Calculated properties

- (101) La₂Sb surface (space group P4/nmm, No. 129), thickness t = 16.4 Å: r2SCAN density of electronic states g(E) within roughly 0.2 eV on either side of the Fermi level 1.185 states/eV per atom
- CoSn, (10-10) film, about 10 Å thick, with Si for the outermost Sn: rev-vdW-DF2 density of electronic states g(E) within roughly 0.2 eV on either side of the Fermi level 0.917 states/eV per atom, spin polarisation of the electronic states near the Fermi level -38.59 %, largest atomic spin magnetic moment 0.391 Bohr magnetons